1. AgCu2SbS4(2 1 3) surface in #121: r2SCAN+rVV10 surface energy per unit area 0.51 J m⁻²
2. ScZn2 in P63/mmc, (10-13) surface: DFT (r2SCAN) surface energy per unit area 1.48 J m⁻²
3. Mg3MoO6 in R3, (0001) surface: DFT (r2SCAN) surface energy per unit area 0.97 J m⁻²
4. Nb4V3Mn11(10-11) surface in #164: DFT (r2SCAN) surface energy per unit area 2.27 J m⁻²
5. Cs2AgBi(3 1 0) surface in #63: r2SCAN+rVV10 surface energy per unit area 0.28 J m⁻²
6. Tl2WO6 in P321, (10-11) surface: DFT (r2SCAN) surface energy per unit area 0.73 J m⁻²
7. Ti3BO(0 2 1) surface in #62: DFT (r2SCAN) surface energy per unit area 2.41 J m⁻²
8. Fe6CoPt2 in I4/mmm, (110) surface: DFT (r2SCAN) surface energy per unit area 2.23 J m⁻²
9. Cs4MnCl6(1 0 0) surface in #128: r2SCAN+U+rVV10 surface energy per unit area 0.19 J m⁻²
10. Y4MgIrSi2 in I4/mcm, (321) surface: DFT (r2SCAN) surface energy per unit area 1.15 J m⁻²
11. HfNbMn3Zn(20-21) surface in #186: DFT (r2SCAN) surface energy per unit area 2.17 J m⁻²
12. TiP2Se6(0 1 0) surface in #43: DFT (r2SCAN) surface energy per unit area 0.16 J m⁻²
13. Mn2FeIr(0 0 1) surface in #123: DFT (r2SCAN) surface energy per unit area 2.43 J m⁻²
14. FeIr2Be(3 3 1) surface in #225: DFT (r2SCAN) surface energy per unit area 2.95 J m⁻²
15. potassium monoferrite (KFeO2) in #9, (0 1 0) surface: DFT (r2SCAN) surface energy per unit area 0.61 J m⁻²
16. Cs3Eu2Cl9 in P-3m1, (10-13) surface: r2SCAN+rVV10 surface energy per unit area 0.23 J m⁻²